Simulation summary

When Sb substituting for Ge (site 3 of 4) in GeSiC [P1] (1 in 8) is calculated with PET-OMat-S (machine-learned potential), the energy of substitution is 1.1 eV.

When selenium-site antimony (site 7 of 8) in Ta2WMoSe8 [#1] (1 of 16 replaced) is calculated with DFT-r2SCAN (remark: doubtful: it includes the strain energy of another functional's geometry), the energy of substitution is 2.3 eV.